CdZn<sub>2</sub>Pt<sub>6</sub>Rh<sub>3</sub> (C2/m) by MACE-MPA-0 (machine-learned potential) -> bulk modulus B 216 GPa
HfNbC2 (R-3m), +2% biaxial strain in the (11-20) plane by DFT (LDA) -> mean atomic volume 11.7 Å³ per atom
Zn<sub>3</sub>PbO<sub>4</sub> (P-4m2) by r²SCAN0 -> theoretical direct band gap 3.134 eV
SrBaTe<sub>2</sub> (R3m) by sX-LDA -> theoretical band gap E<sub>g</sub> 2.07 eV
Zn<sub>2</sub>MgS<sub>2</sub>Se (P3m1), (0001) plane strained biaxially by -1% by PET-OMat-S (machine-learned potential) -> strain energy E<sub>s</sub> 1.677 meV/atom, mean biaxial stress (tension positive) -1.224 GPa
MnCu<sub>2</sub>I<sub>4</sub> (I-42m) by HISS -> mean atomic volume 33.2 Å³ per atom
MoW<sub>2</sub> (Cmcm) by EAM (force field) -> mean atomic volume 15.9 Å³ per atom
V2MoCr (F-43m), (001)-plane biaxial strain: +1.5% by PET-OMat-S (machine-learned potential) -> mean atomic volume 13.7 Å³ per atom
SiGe (Pmma), (010) plane strained biaxially by +4.5% by revM11 (remark: doubtful: the step to a band edge, which was taken from another method's bands, may not hold here) -> theoretical band gap E<sub>g</sub> 3.86 eV [experiment: Si0.5Ge0.5 (alloy, amorphous): optical gap = 1.45 eV (film, hydrogenated a-Si,Ge:H, about 50 at.% Ge, glow discharge, Tauc plot)]
Ta<sub>2</sub>KCsO<sub>6</sub> (Fm-3m) by BLYP -> m<sub>e</sub>* 0.40 m_e
TaLi<sub>5</sub>O<sub>5</sub> (C2/m) by DFT-r2SCAN -> E<sub>form</sub> -2.53 eV/atom
SrMg5 (P6/mmm) by vdW-DF2 -> lowest zone-center optical phonon frequency (negative if imaginary) 59.67 cm⁻¹
Ca<sub>2</sub>SrSiCl<sub>2</sub> (Immm) by DFT-HSE06 -> theoretical band gap E<sub>g</sub> 0.40 eV
Mg<sub>3</sub>V<sub>2</sub>O<sub>8</sub> (magnesium orthovanadate) (Cmce), (100) plane strained biaxially by +1.5% by DFT-HSE06 -> theoretical band gap E<sub>g</sub> 4.92 eV [experiment: unstrained Mg3V2O8 (Cmce): optical gap = 3.85 eV (fundamental absorption boundary, optical absorption)]
ScAgCd2 (Fm-3m), +0.8% biaxial strain in the (111) plane by DFT-r2SCAN -> a-axis length 6.828 Å, D<sub>calc</sub> 7.881 g/cc, mean nearest-neighbour distance 2.929 Å, shortest Cd–neighbor distance in the first coordination shell 2.925 Å, maximum first-shell bond length around cadmium 2.967 Å, out-of-plane strain normal to (111) -0.407 %
Ba2CoAuN (P4/mmm), at 1.5 GPa by DFT (LDA) -> mean density of states in a window of roughly ±0.2 eV centred on E<sub>F</sub> 0.426 states/eV per atom